DFT results

## orthorhombic Al2Ti intermetallic (space group Cmmm, no. 65), (C_i + V_Ti) complex, axes labelled so that a is shorter than b
RPBE results
remark: not checked against measurements
formation energy relative to that of C's most stable site (extreme Al-rich limit, where a native defect costs no energy): 0.44 eV
formation energy relative to that of C's most stable site (extreme Ti-rich limit, where a native defect costs no energy): 1.84 eV
formation energy relative to that of C's most stable site (chemical potentials midway between their two extremes): 1.14 eV

## Al3Sc (space group Pm-3m), interstitial C next to a vacancy of Al
RPBE results
remark: not checked against measurements
formation energy relative to that of C's most stable site (extreme Al-rich limit, where a native defect costs no energy): 1.34 eV
formation energy relative to that of C's most stable site (extreme Sc-rich limit, where a native defect costs no energy): 0.59 eV
formation energy relative to that of C's most stable site (chemical potentials midway between their two extremes): 0.97 eV

## Al3Zr (space group Pm-3m), interstitial C next to a vacancy of Zr
GGA-PBEsol results
remark: not checked against measurements
formation energy relative to that of C's most stable site (extreme Al-rich limit, where a native defect costs no energy): 0.08 eV
formation energy relative to that of C's most stable site (extreme Zr-rich limit, where a native defect costs no energy): 1.43 eV
formation energy relative to that of C's most stable site (chemical potentials midway between their two extremes): 0.76 eV

## Cu (space group Fm-3m), interstitial C next to a vacancy of Cu
RPBE results
remark: not checked against measurements
formation energy relative to that of C's most stable site: 0.94 eV